DFT results

Sc2FeRuCo4C2 (I4/mmm) | LDA (VWN) | calculated bandgap energy: 0.0 eV
In$_{3}$PAs$_{2}$ (I$\bar{4}$m2) | r²SCAN | atomic volume: 28 A^3/atom
CrB-type ScGa | HSE | DOS within ~0.2 eV of E$_{F}$: 0.631 states/eV per atom | mean carrier speed at the Fermi energy: 3.792 10⁵ m/s
Ba$_{3}$Mn$_{2}$S$_{6}$ (Fmmm) | GAM | DOS within ~0.4 eV of E$_{F}$: 0.343 states/eV per atom | electron spin polarization in an energy window around E$_{F}$: 76.38 % | maximum local spin moment: 3.838 Bohr magnetons
tetragonal ZnV$_{2}$O$_{4}$, Au on the vanadium site, site fraction 1/8 | GGA-PBEsol (remark: not the ground state) | DOS within ~0.4 eV of E$_{F}$: 0.538 states/eV per atom | electron spin polarization in an energy window around E$_{F}$: 77.99 % | net spin magnetic moment per cell: 11.96 Bohr magnetons | maximum local spin moment: 1.519 Bohr magnetons
Yb$_{2}$RuH$_{6}$ (Fm$\bar{3}$m) | r²SCAN | lattice constant a: 7.030 Å [measured: a = 7.248 Å (H6RuSr2 type, X-ray diffraction)]
HfIr$_{5}$Al$_{4}$ (P4/mmm) | BEEF-vdW | DOS within ~0.2 eV of E$_{F}$: 0.210 states/eV per atom
TaV4Mo5 (P4/mmm), (101) surface, 9.0 Å film | HSE | calculated bandgap energy: 0.0 eV
Fe2NiTe2 (Ibam), sheet, 1 layer | r2SCAN+rVV10 | work function Φ: 4.3 eV
Sc2O (I41/amd), (101) surface, 11.9 Å film | r2SCAN+D3(BJ)-ATM | work function Φ: 3.1 eV
VCo$_{3}$Ga$_{2}$(110) (P4/mmm), film 5.7 angstroms in thickness | AM05 | DOS within ~0.2 eV of E$_{F}$: 1.002 states/eV per atom | electron spin polarization in an energy window around E$_{F}$: -31.84 % | maximum local spin moment: 1.137 Bohr magnetons
Ta$_{3}$W$_{2}$Ru (P4/mmm) | GGA-PBEsol | ΔE$_{f}$: -0.2 eV/atom
ordered GaAs$_{0.5}$Sb$_{0.5}$(100) (Pmn2$_{1}$), film 10.4 angstroms in thickness | GGA-PBEsol | CBM depth below vacuum: 4.1 eV
indium disilicate (Fd$\bar{3}$m), W on the In site, site fraction 1/8 | TASK (remark: doubtful: the moment doesn't fit the electron count, so bands are partly filled on this k-mesh) | net spin magnetic moment per cell: 1.111 Bohr magnetons | maximum local spin moment: 0.887 Bohr magnetons
CuAg$_{3}$Nb$_{4}$O$_{12}$ (P1) | SevenNet-0 (machine-learned potential) | atomic volume: 12 A^3/atom
Pt2SnSb3 (Pm), neutral Pt vacancy (next to 4 Sb and 2 Sn), 24-atom cell, from the pure elements | r²SCAN | defect formation enthalpy ΔH$_{f}$: 3.1 eV
RbO$_{2}$F$_{2}$(010) (C2/m), film 8.8 angstroms in thickness | MS-B86bl | IP: 5.9 eV
wolframite-type scandium tantalate (P2/c), Ru on the Sc site, site fraction 1/4 | DD-PBE0 | calculated maximum gap around the Fermi energy: 2.639 eV | calculated E$_{gap}$ (HOMO-LUMO): 2.639 eV | net spin magnetic moment per cell: 1 Bohr magnetons | maximum local spin moment: 0.722 Bohr magnetons
La$_{4}$Au$_{2}$Ag$_{3}$ (P$\bar{3}$m1) | AM05 | DOS within ~0.4 eV of E$_{F}$: 0.749 states/eV per atom
LaPdNi$_{3}$B (P6/mmm), neutral La monovacancy (18-fold site), 36-atom supercell, elemental reference states | GGA-PBEsol | defect formation enthalpy ΔH$_{f}$: 3.2 eV
NaCuAgPS$_{4}$ (I$\bar{4}$) | PET-OMat-S (machine-learned potential) | S-wave velocity of the polycrystalline material: 2.430 km s⁻¹ | elastic-constant Debye temperature T$_{D}$: 294.2 K
Ti4IrAu (P4/mmm) | r²SCAN | DOS within ~0.4 eV of E$_{F}$: 0.505 states/eV per atom
ordered SnS$_{0.4}$Se$_{1.6}$ (C2/m), isolated sheet, layer count 2 | r2SCAN+D3(BJ) | CBM depth below vacuum: 5.3 eV
ScS$_{3}$ (P2$_{1}$/m) | DFT-LDA (remark: doubtful) | DOS within ~0.4 eV of E$_{F}$: 0.197 states/eV per atom